Simulation summary

crystal; space group; method; remark; energy of mixing from SiO2 and GeO2 in the P6222 structure [meV/atom]
orthorhombic Si₂GeO₆; C222, #21; PBE; doubtful: the cell and its end members may not have kept one structure; 3.443